First-principles data

aluminum nitride, H–Ge defect pair (H_i–Ge_Al), charge 0, Cs symmetry, local vibrational mode: the highest of 3, mainly a stretch of Ge-H; RPBE at r2SCAN's lattice; harmonic wavenumber ν̃: 1679 cm⁻¹
amorphous InGaZnO4 with 6.9 OH per nm², band of the bend of OH bonded to Ga and In (mixed with the bend of OH bonded to two Zn; the 3rd highest in wavenumber of 3 such; one mode per cell) at the reacting site after the step O-H* + AlMe3 → O-AlMe2* + CH4, 1.2 nm² cell; rev-vdW-DF2 (remark: such values missed their lab check in r2SCAN+rVV10; one small patch, and a learned potential made the glass; the product may have lower forms); band position (harmonic approximation): 727 cm⁻¹
β-Si3N4(0001) with 6.0 NH2 and 6.0 NH per nm², band of the wag of NH2 bonded to Hf and Si (the 3rd highest in wavenumber of 3 such; one mode per cell) at the reacting site before the step N-H* + N-HfCl3* → (N)2HfCl2* + HCl (earlier: HfCl4 binds at N-H and loses Cl as HCl), 1.5 nm² cell; rev-vdW-DF2 (remark: such values missed their lab check in r2SCAN+rVV10; less sure, as it couples to atoms that were held); band position (harmonic approximation): 721 cm⁻¹
2H-molybdenum disulfide in P63/mmc, C–C defect pair (C_S–C_S), 2H polytype, at the measured lattice, charge -1, D3h symmetry, local vibrational mode: the 3rd highest of 5, shared by the defect's C and C, 2-fold degenerate; r²SCAN; harmonic wavenumber ν̃: 643 cm⁻¹; harmonic frequency from the reduced set of displacements used to compare functionals: 645 cm⁻¹; wavenumber ν̃ in the harmonic approximation with both defect C atoms labelled with C-13 instead of C-12: 618 cm⁻¹
Q³ α-cristobalite SiO2(101) surface (4.9 SiOH nm⁻²), band of the O-H stretch of hydrogen-bonded OH bonded to Si (one mode per cell) at the reacting site after the step O-HfCl3* + O → O-HfOCl2* + Cl (earlier: HfCl4 binds at O-H and loses Cl as HCl), computational cell 1.6 nm² in area; PBEsol (remark: such values missed their lab check in r2SCAN+rVV10; the product may have lower forms); band position (harmonic approximation): 2879 cm⁻¹
gallium nitride, Be–Fe defect pair (Be_i–Fe_Ga), charge +1, Cs symmetry, local vibrational mode: the 3rd highest of 7, in a phonon gap; HSE06 at r2SCAN's lattice (remark: its lab check passed, but had no case like this); harmonic wavenumber ν̃: 517 cm⁻¹
bare GaAs(110) surface with no adsorbates, band of the rock of CH3 bonded to Si (mixed with the antisymmetric Si-C stretch of CH3 bonded to Si; the 2nd highest in wavenumber of 3 such; 2 modes per cell) at the reacting site after the step SiMe3(NMe2) → SiMe3* + NMe2*, computational cell 1.4 nm² in area; r2SCAN+rVV10 (remark: the product may have lower forms); intensity-weighted mean harmonic frequency: 751 cm⁻¹; harmonic freq. (deuterated, H → D): 628 cm⁻¹
hydroxylated α-Al2O3(0001) surface with 15.3 bridging OH groups per nm², band of the rock of CH3 bonded to Si (the highest in wavenumber of 3 such; one mode per cell) at the reacting site after the step O-H* + O-SiMe2(NMe2)* → (O)2SiMe2* + HNMe2 (earlier: SiMe2(NMe2)2 binds at O-H and loses NMe2 as HNMe2), computational cell 1.4 nm² in area; r2SCAN+rVV10 (remark: such values missed their lab check in r2SCAN+rVV10; the product may have lower forms); band position (harmonic approximation): 860 cm⁻¹
Si(001)-2×1 surface without adsorbates, band of the scissor of SiH2 bonded to Cl and Ge (one mode per cell) at the reacting site after the step SiH3Cl(g) → SiH2Cl* + H* (at the two atoms of one dimer (bare Si and bare Ge)), computational cell 2.4 nm² in area; r2SCAN+rVV10 (remark: the product may have lower forms); band position (harmonic approximation): 927 cm⁻¹; harmonic freq. (deuterated, H → D): 671 cm⁻¹
bare m-HfO2(-111), band of the umbrella of CH3 bonded to N (mixed with the antisymmetric deformation of CH3 bonded to Si; 4 modes per cell) at the reacting site after the step SiMe2(NMe2)2 → SiMe2(NMe2)* + NMe2*, computational cell 1.3 nm² in area; rev-vdW-DF2 (remark: such values missed their lab check in r2SCAN+rVV10; the product may have lower forms); intensity-weighted mean harmonic frequency: 1393 cm⁻¹
bare Ru(0001), band of the Mo-Cl stretch of Cl bonded to Mo and Ru (one mode per cell) at the reacting site before the step MoCl3* → MoCl2* + Cl* (earlier: MoCl5 dissociates at its bond to Cl, then the fragment gives Cl to the face), 1.0 nm² cell; PBEsol (remark: such values missed their lab check in r2SCAN+rVV10; other bonds also changed, which the equation doesn't show); band position (harmonic approximation): 329 cm⁻¹
4H-SiC(0001), with one OH on each top Si atom, band of the symmetric Mo-O stretch of O bonded to Mo (one mode per cell) at the reacting site after the step O-H* + MoO2Cl2 → O-MoO2Cl* + HCl, 1.0 nm² cell; rev-vdW-DF2 (remark: an idealized termination; the product may have lower forms); band position (harmonic approximation): 992 cm⁻¹
germanium, Li–Al defect pair (Li_i–Al_Ge), at the measured lattice, charge 0, C3v symmetry, local vibrational mode: the 3rd highest of 4, 2-fold degenerate; PBEsol; harmonic wavenumber for a supercell of 64 lattice sites with single-k-point sampling: 334 cm⁻¹
monoclinic zirconia, Si–Nb defect pair (Si_Zr–Nb_Zr), charge 0, C1 symmetry, local vibrational mode: the highest of 2, mainly a stretch of O-Si; HSE06 at r2SCAN's lattice (remark: its lab check passed, but had no case like this); harmonic wavenumber ν̃: 949 cm⁻¹
rutile germanium dioxide, H–Si defect pair (H_i–Si_Ge), charge +1, Cs symmetry, local vibrational mode: the 2nd highest of 4, a bend or wag of H across its bond to O; HSE06 at r2SCAN's lattice; harmonic wavenumber ν̃: 1245 cm⁻¹
aluminum arsenide, H–vacancy defect pair (H_i–V_As), charge -1, Cs symmetry, local vibrational mode: the 3rd highest of 5, a bend or wag of H across its bonds to Al and Al; PBEsol at r2SCAN's lattice; harmonic wavenumber for a supercell of 64 lattice sites with single-k-point sampling: 446 cm⁻¹
indium phosphide, P–Be defect pair (P_In–Be_In), charge -1, Cs symmetry, local vibrational mode: the highest of 13 found about its light atoms; r²SCAN (remark: further local modes may be missing; the cell may be too small); harmonic wavenumber ν̃: 469 cm⁻¹; harmonic wavenumber for a supercell of 64 lattice sites with single-k-point sampling: 475 cm⁻¹
hexagonal lanthanum oxide in P-3m1, O–H defect pair (O_i–H_i), charge -1, at a 6-fold site of O, C2h symmetry, local vibrational mode: the highest of 5, a bend or wag of H across its bonds to O and O; HSE06 at r2SCAN's lattice (remark: the structure may be metastable in r2SCAN); harmonic wavenumber for a supercell of 70 lattice sites with single-k-point sampling: 1330 cm⁻¹
hydroxylated wurtzite ZnO(0001), with 5.6 bridging OH per nm², band of the bend of OH bonded to Hf and Zn (the lower in wavenumber of 2 such; one mode per cell) at the reacting site after the step O-H* + HfCl4 → O-HfCl3* + HCl, 1.1 nm² cell; rev-vdW-DF2 (remark: such values missed their lab check in r2SCAN+rVV10; the slab has an unscreened polarization field; the product may have lower forms); band position (harmonic approximation): 1161 cm⁻¹